DFT results

1. Se(SiMe3)2 adsorbed on α-cristobalite SiO2(101) with 4.9 single silanols per nm², not dissociated, surface concentration 0.61E14 cm-2: r2SCAN+rVV10 surface preparation energy (distortion to the adsorption geometry) 0.17 eV, E(adsorbate in adsorbed geometry) − E(relaxed free adsorbate) 0.04 eV, E_int between the deformed adsorbate and surface -1.04 eV, nonlocal correlation contribution to the adsorption energy (dispersion) -0.44 eV